First-principles data

formula & symmetry & system & functional & Cd–P nearest-neighbour bond length for charge +1 [Å] & Cd dopant offset from the lattice site at q = +1 [Å] & Cd–P nearest-neighbour bond length for charge 0 [Å] & Cd dopant offset from the lattice site at q = 0 [Å] & Cd–P nearest-neighbour bond length for charge -1 [Å] & Cd dopant offset from the lattice site at q = -1 [Å] \\
\hline
InAl$_3$P$_4$ & No. 215 & Cd$_{Al}$ center, an ordered alloy & HSE06 & 2.54 & 0.03 & 2.51 & 0.08 & 2.53 & 0.01 \\